DFT results

| crystal | symmetry | system | functional | result |
|---|---|---|---|---|
| CsBiMnCl$_6$ | P312 | - | r2SCAN+rVV10 | average volume per atom 34 Å3/atom |
| MgZn$_2$N$_2$ | P-3m1 | - | r2SCAN | total magnetic moment per atom 0.0 μB per atom |
| Ga$_4$Te$_3$ | Pnnm | - | HSE06 | theoretical energy gap 0.6 eV |
| Cr$_3$O$_8$ | C2/m | - | r2SCAN+U+rVV10 | incompressibility 37 GPa |
| Cd$_4$BeTe$_5$ | I-4 | - | B3LYP | total magnetic moment per atom 0.0 μB per atom |
| Ti$_7$Sn$_3$O$_{20}$ | Cmmm | - | HSE06 | theoretical direct band gap 3.30 eV; theoretical band gap in the presence of spin-orbit coupling 3.30 eV |
| AuBi3 | R-3m | (10-11) surface | r2SCAN+rVV10 | surface energy γ 0.6 J m-2 |
| epsilon-Ti2N | P42/mnm | - | r2SCAN | theoretical energy gap 0.0 eV |
| ScHfSb | P4/nmm | - | r2SCAN+rVV10 | heat of formation -0.8 eV/atom |
| SrLaTe$_2$ | R-3m | - | r2SCAN+rVV10 | second-highest principal plasma energy divided by the highest 1; fraction of incident solar radiation absorbed by a flat surface 68 %; luminous transmittance in daylight (10 nm film) 83 %; plasmonic quality factor −ε$_1$/ε$_2$ at 1064 nm 1.40; reflectance (1064 nm) 60 %; difference in reflectivity between polarization directions at a wavelength of 1064 nm 1 points |
| GaAlSb$_2$ | I-42d | - | r2SCAN+rVV10 | modulus of elasticity in shear 33 GPa; Young's modulus (Y) 84 GPa |
| Sc2WC2 | C2/c | - | isotropic Eliashberg theory in r2SCAN | superconducting critical temperature T$_c$ (isotropic Migdal–Eliashberg, r2SCAN) 0.1 K |